In the lab, CdSiAs2 (I-42d) shows a = 5.884, c = 10.882 Å (chalcopyrite, 298 K). We ran DFT-r2SCAN on chalcopyrite CdSiAs₂ and found that its lattice constant a is 5.924 Å and its lattice constant c is 10.93 Å. When Gd substituting for La in LaY2Ni4Zn2 (C2/m) (1 in 4) is calculated with DFT-PBEsol, the lattice constant a is 9.602 Å, the lattice constant b is 4.102 Å, the lattice constant c is 8.067 Å, the mean distance from the doped site to its 2 nearest neighbours is 2.689 Å and the change in volume per atom is -0.674 %.